Calculated properties

hybrid DFT (HSE06) gives a N–F defect pair (N(O)–F(O)) in o-HfO2 [Pca21] (charge -1, spin 1/2, on the O site with 3 Hf at a mean 2.10 Å and the O site with 4 Hf at a mean 2.18 Å, about C1 symmetry, nucleus: Hf with 6 O at 2.07 to 2.42 Å and 1 F at 2.15 Å, with the most spin) (remark: this charge is never the stable one; the electron may be partly the host's own) a net spin on the atom (in its Voronoi cell) of 0.268 electrons, a net s spin on the atom (in its PAW sphere) of 0.002 electrons, a net p spin on the atom (in its PAW sphere) of 0.003 electrons and a net d spin on the atom (in its PAW sphere) of 0.236 electrons.